Calculated properties

According to DFT (r2SCAN), MgCdZnTe$_3$ in Cm, no. 8 has an average volume per atom of 32.4 Å3/atom.
According to DFT-PBEsol, a neutral In vacancy defect (Vac$_{In}$) in Ti$_5$InGa$_2$ in I4/mcm, no. 140 (32-atom cell) has a DOS within ~0.4 eV of E$_F$ of 1.123 states/eV per atom.